Computed values

formula & symmetry & system & method & remark & result \\
\hline
CsAlTe$_2$ & C2/c & substitutional selenium impurity at the tellurium site ($\mathrm{Se_{Te}}$), substitution level 1/24 & DFT-LDA & doubtful: it includes the strain energy of another functional's geometry & ΔE$_{sub}$ -0.62 eV \\
(100)-oriented ordered In$_{0.5}$Al$_{0.5}$As$_{0.5}$Sb$_{0.5}$ surface & Pmn2$_1$ & thickness t = 15.1 Å & HSE & - & nearest-neighbor distance averaged over all atoms 2.543 Å; distance between the top and bottom atomic planes of the slab 13.54 Å; minimum distance between any two atoms 2.399 Å \\
ScAuGa & P6$_3$/mmc & - & GGA-PBEsol & - & electronic DOS in a window of about ±0.4 eV centered on the Fermi energy 0.631 states/eV per atom \\
(100)-oriented Nb$_4$Ru$_5$Ir surface & P$\bar{1}$ & thickness t = 8.9 Å & HSE & - & electronic DOS in a window of about ±0.2 eV centered on the Fermi energy 0.453 states/eV per atom \\
ZrNb$_2$Te$_6$ & C2/m & 2D slab, 1L & r2SCAN+D3(BJ) & - & computed electronic band gap 0.00 eV \\
HgZnO2 & I-42d & - & BEEF-vdW & - & computed ε(lowest unoccupied) − ε(highest occupied) 0.000 eV \\
Pd3Ni7 & C2/m & - & GGA-PBEsol & - & electronic DOS in a window of about ±0.4 eV centered on the Fermi energy 1.482 states/eV per atom; spin polarisation near the Fermi level -63.46 %; highest spin moment of any atom 0.761 μB \\
Rh5Cu & P4/mmm & - & HSE & doubtful: it includes the strain energy of another functional's geometry & formation energy 0.04 eV per atom \\
Mn$_2$GeO$_4$ & - & thin (010)-oriented layer, approximately 14 Å thick, with Mg on the outermost Mn sites & r²SCAN & - & ionization potential 4.19 eV \\
(101)-oriented Ti$_6$CBi$_2$ surface & I4/mmm & thickness t = 4.8 Å & GGA-PBEsol & - & electronic DOS in a window of about ±0.2 eV centered on the Fermi energy 1.246 states/eV per atom \\
Sc2S2BrI & - & neutral I vacancy in a sheet, 36-atom cell & r2SCAN+D3(BJ) & doubtful & work function Φ 4.41 eV \\
(100)-oriented NbW$_2$Mo$_8$ surface & C2/m & thickness t = 11.2 Å & SevenNet-0 (machine-learned potential) & - & surface energy σ 3.74 J/m^2 \\
ordered NbTe$_{0.25}$Se$_{0.75}$S & Pm & - & HSE06+D3(BJ) & doubtful: it includes the strain energy of another functional's geometry & formation energy -0.99 eV per atom \\
(010)-oriented MgLu$_2$TiO$_6$ surface & P2$_1$/c & thickness t = 8.3 Å & SOGGA & - & EA 2.73 eV \\
ZnHgSSe & Cc & - & MACE-MPA-0 (machine-learned potential) & - & Voigt–Reuss–Hill shear modulus 19.38 GPa; isotropic Young's modulus in the Voigt–Reuss–Hill (VRH) scheme 51.72 GPa; ω$_{max}$(Γ) of the simulation cell 268.6 cm^-1; formation energy referenced to the I$\bar{4}$2d phases of Hg$_2$SSe and Zn$_2$SSe 10.75 meV per atom; Hill-averaged Poisson ratio 0.334; longitudinal sound speed in the polycrystalline material 3.533 km s⁻¹ \\
Mg3Nb6O11 & P-3m1 & Ge substituting for Mg (6-fold site), 1 in 6 & HSE & - & ΔE$_{sub}$ 5.21 eV \\
FeRh$_4$Ni & Pm & - & r²SCAN & - & electronic DOS in a window of about ±0.4 eV centered on the Fermi energy 1.113 states/eV per atom; spin polarisation near the Fermi level -6.68 %; highest spin moment of any atom 3.235 μB \\
(110)-oriented CsInBr$_3$ surface & Fm$\bar{3}$m & thickness t = 16.1 Å & HISS & - & ionization potential 6.08 eV \\
BaSr$_2$Si$_3$O$_9$ & R3m & - & HSE & doubtful: two programs disagree under PBEsol & directional harmonic mean hole mass ⟨1/m$_h$*⟩⁻¹ 1.533 m0 \\
ordered Ge$_{0.125}$Si$_{0.875}$ & P2/c & substitutional carbon impurity at the germanium site ($\mathrm{C_{Ge}}$), substitution level 1/4 & HSE & doubtful: it includes the strain energy of another functional's geometry & ΔE$_{sub}$ 1.24 eV \\
(11$\bar{2}$0)-oriented BaPd$_2$Ge surface & P6$_3$/mmc & thickness t = 10.9 Å & r2SCAN+D3(BJ)+SOC & doubtful: it includes the strain energy of another functional's geometry & surface energy σ 1.07 J/m^2 \\
(11$\bar{2}$0)-oriented Co$_3$Ni$_2$Ag surface & P$\bar{6}$m2 & thickness t = 5.1 Å & HSE & doubtful: the cells may be in different spin or electronic states, so their differences needn't come from the stated change & work function Φ 4.23 eV \\
La$_6$PtSe$_5$ & C2/m & substitutional zirconium impurity at the lanthanum site ($\mathrm{Zr_{La}}$) (site 1 of 2), substitution level 1/18 & r²SCAN & - & ΔE$_{sub}$ 2.06 eV \\
Zr2Ni2Ag & P4/mbm & (101) surface, 8.9 Å film & r2SCAN+rVV10 & - & work function Φ 3.58 eV \\